1. Y3Cu5 [Cmcm]: r2SCAN, at 300 K with vibrations V(300 K) from r2SCAN with phonon contributions 19.04 Å3/atom
2. Mg5SeS4 [I4/mmm, No. 139], (110) surface: r2SCAN E_surf 0.4 J/m^2